## α-aluminum oxide [#167], Alᵢ defect, charge 0, spin 1/2, about C3 symmetry, nucleus: Al with 3 O at 1.81 Å, part of the defect and with the most spin
DD-PBE0 on HSE06 geometries results
remark: the state is in doubt
e²qQ/h of ²⁷Al: 4.82 MHz
net spin within the atom's Voronoi cell: 0.324 electrons

## wurtzite AlN [P63mc], vacancy of Al, charge 0, spin 3/2, about C3v symmetry, nucleus: Al with 4 N at 1.86 to 1.91 Å, 3.13 Å from the atom with the most spin, mean of 3 alike
r²SCAN on HSE06 geometries results
e²qQ/h of ²⁷Al: 4.01 MHz
net spin within the atom's Voronoi cell: -0.002 electrons